PBEsol on r2SCAN geometries gives gold diffusion by exchange with a vacancy in MoP [P-6m2, #187] (P sublattice, paired with V_P, rich limits at the elemental references or the onset of spontaneous vacancy formation, other compounds not considered) (remark: the same calculation in r2SCAN missed its lab check; diffusion in real samples may be far faster) an activation energy for diffusion including vacancy formation in the molybdenum-rich limit of 3.37 eV and an activation energy for diffusion including vacancy formation in the phosphorus-rich limit of 4.90 eV.
optB86b-vdW on r2SCAN geometries predicts that chromium diffusion by exchange with a vacancy in Pd2Si [P-62m, #189] (Pd sublattice, paired with V_Pd, rich limits at the elemental references or the onset of spontaneous vacancy formation, other compounds not considered) (remark: the same calculation in r2SCAN missed its lab check; diffusion in real samples may be far faster) has an activation energy for diffusion including vacancy formation in the palladium-rich limit of 2.75 eV and an activation energy for diffusion including vacancy formation in the silicon-rich limit of 1.74 eV.
r²SCAN predicts that Hf migration by the vacancy mechanism in RhSi [Pnma] (on Rh's site, paired with a vacancy of Rh, axes b < a < c, rich limits set by the pure elements or spontaneous vacancies, ignoring other compounds) (remark: this method missed its lab check; may not be converged with the cell's size; an upper bound; diffusion in real samples may be far faster) has an activation energy for diffusion including vacancy formation in the rhodium-rich limit of 5.52 eV and an activation energy for diffusion including vacancy formation in the silicon-rich limit of 3.83 eV.
optB86b-vdW on r2SCAN geometries gives Ag migration by the vacancy mechanism in TiSi2 [Cmcm] (on Ti's site, paired with a vacancy of Ti, axes a < c < b, rich limits set by the pure elements or spontaneous vacancies, ignoring other compounds) (remark: the same calculation in r2SCAN missed its lab check; an upper bound; diffusion in real samples may be far faster) an activation energy for diffusion including vacancy formation in the titanium-rich limit of 6.63 eV and an activation energy for diffusion including vacancy formation in the silicon-rich limit of 4.94 eV.